DFT results

LDA gives the (10-10) surface of InGeO3 [P-31m] (18.5 Å film) an IP of 5.83 eV. HSE12 gives bismuth replacing selenium in a sheet of Mo2SSeTe2 (on 1 of 6 sublattice sites) (remark: doubtful) an IP of 5.70 eV. HSE gives the (11-20) face of trigonal KLiRhF6 [P312] (10.5-Å-thick slab) an IP of 7.85 eV. rVV10 predicts that a two-dimensional structure of rhombohedral CaS2C2O6F6 [R-3] (thickness of 2 layers) has an IP of 8.02 eV.